| crystal | symmetry | system | functional | remark | result |
|---|---|---|---|---|---|
| rhombohedral LaAlO3 | R-3c | Rh on La's site, in the growth that favours it most, with chemical potentials relative to the elements of -0.69 eV for Rh and -8.14 eV for La | r2SCAN with HSE06 band edges | not checked against measurements | defect formation enthalpy with the Fermi energy at midgap 2.47 eV |
| Cr solute at the Σ13 (510)/[001] symmetrical tilt grain boundary of bcc Mo | - | one solute atom per 0.76 nm² | r²SCAN | only its sign was checked against measurements | Rice-Wang change in work of separation per solute atom, solute at its most stable site on either fracture surface (negative if embrittling) -0.60 eV; W_sep(segregated) − W_sep(clean), solute at the lowest-energy site on either fracture surface -0.13 J m⁻² |
| gas-phase reaction between SiCl(CH3)3 and CF3 yielding SiCl(CH2)(CH3)2 and CHF3 by abstraction | - | - | ωB97M-V//ωB97X-D3(BJ) | - | Eckart-barrier tunneling enhancement factor at the highest saddle point at 100 °C 9.8; Eckart-barrier tunneling enhancement factor at the highest saddle point at 200 °C 4; Eckart-barrier tunneling enhancement factor at the highest saddle point at 300 °C 2.6; Eckart-barrier tunneling enhancement factor at the highest saddle point at 400 °C 2 |
| reaction Sc(Me-amd)Cp2* → Sc(Me-amd)(Cp)* + (Cp)* on Al/Sc-terminated Al3Sc(111) precovered with 6.9 CH3 per nm² | - | 2.03 nm² cell, Me-amd: N,N'-dimethylacetamidinate | RPBE//rev-vdW-DF2 | only an estimate, as no saddle converged; the reactant is unbound in this method, so this means little | forward activation barrier from the adsorbed reactant 3.11 eV |
| MFM capacitor at V = 0 (film: Pca21 ZrO2 (001), both electrodes: Mo (110)) | - | 8 cation planes thick, bcc Mo strained to fit the film, abrupt single-domain model, polarization counted from cubic fluorite, with 1/2 N added for each outermost cation at its top interface, polarized toward the top interface | r2SCAN+rVV10 | not checked against measurements | top-interface CBO shift from the stoichiometric-interface value -0.56 eV |
| baddeleyite-type hafnium oxide | - | defect pair of Cu at an interstitial site and Y replacing Hf, charge -2, atom: Cu with 4 O at 1.94 to 2.47 Å and 5 Hf at 2.55 to 2.82 Å, part of the defect | PBEsol ΔSCF on r2SCAN geometries | such values missed their lab check, which had only other elements | Cu 2p binding energy minus that of copper substituting for hafnium in charge state -3 2.14 eV |
| amorphous InGaZnO_x (In/Ga/Zn molar ratio 10/1/1) | - | O atom (bonded to 2 In and 1 Zn; to 3 In and 1 Zn without the defect; 3.06 Å from the defect) at an O vacancy with one H 2.5 Å away (charge -1; as H on metal; the missing O was bonded to 3 In and 1 Ga; the metals nearest to the vacant site are Ga at 1.6 Å, In at 2.1 Å, In at 2.2 Å, In at 2.4 Å and In at 3.6 Å) | r²SCAN | such values missed their lab check; a learned potential made the glass; the structure isn't a minimum in HSE06; metals trap two of the electrons, and in HSE06 such forms are almost never as stable as charge +1 | ¹⁷O quadrupolar coupling constant C_Q 1.44 MHz; ηQ 0.26 |
| amorphous InGaZnO4 of low density (5.53 g/cm³) | - | O atom (neighbours Ga at 1.88 Å (which has 4 O), In at 2.01 Å (4 O), Zn at 2.05 Å (4 O)), defect-free, quenched sample 7, 1 eV broadening, energy scale calibrated to ZnO's measured peak | LAK with a full core hole on r2SCAN geometries | such values missed their lab check; a learned potential made the glass | oxygen K-edge XAS onset (0.25 Mb cross-section threshold) 530.42 eV; center of mass of the O K-edge XAS spectrum between 528 and 548 eV 538.20 eV; photon energy of the 1st of 5 absorption maxima at the oxygen K edge 530.8 eV; absorption peak position E_peak at the O K edge (peak 2 of 5) 534.4 eV; photon energy at the 3rd of 5 O K-edge absorption maxima 537.2 eV; energy position of peak 4 of 5 in the O K-edge X-ray absorption near-edge structure 541.0 eV |
| amorphous indium gallium oxide with an atomic In:Ga ratio of 3:1 | - | In atom (bonded to 6 O at 2.10 to 2.56 Å), defect-free, quenched sample 5 | HSE06 on r2SCAN geometries | such values missed their lab check, which had only other elements; a learned potential made the glass | ¹¹⁵In nuclear quadrupole coupling constant (C_Q) 329 MHz |
| GaAs (F-43m) with Zr on 3.12% of the Ga sites (6.9×10²⁰ cm⁻³) | - | periodic array of neutral dopants, at the undoped r2SCAN lattice, no spin-orbit coupling | TASK on r2SCAN geometries | not checked against measurements | net magnetisation per impurity atom 1 μB; local spin moment m_Zr 0.62 μB; magnetic moment μNN on the neighbors of Zr -0.10 μB |
| rhodium silicide (RhSi) | No. 62 | Ag replacing Rh | r²SCAN | - | q_Bader(Ag) -0.23 e; local magnetic moment on Ag 0 μB; relaxation volume 4.8 Å^3; shortest silver-silicon distance 2.49 Å; shortest silver-rhodium distance 2.80 Å |
| the aqueous cleavage of the Sn-O bond of Sn(OH)3-OGa(OH)2(H2O) (a cluster model of an oxide of In, Ga, Zn or Sn, such as IGZO or ITO) by oxalic acid | - | 3 further explicit waters, etchant at 1 mol/L, a path on which the metal first binds the new group | ωB97M-V/SMD//B3LYP-D4 | this method missed its lab check; no saddle was found, so a constrained structure stands in for it; includes the metal's uptake of water; the metal may hold too few waters; forms with a further bridge, which can be much lower, were left out | ΔG(separated reactants → Sn-O cleavage TS3) at 25 °C -81.7 kJ/mol |